DFT results

missing Si atom close to the SiO2/Si(111) heterointerface, 4.7 Å on the Si side of interface 2, site bonded to 4 Si atoms
functional: HISS
remark: one site in one model; the same calculation in HSE06 missed its lab check
transition level above valence band of Si (+1/0): 0.19 eV
transition level above valence band of Si (0/-1): 1.02 eV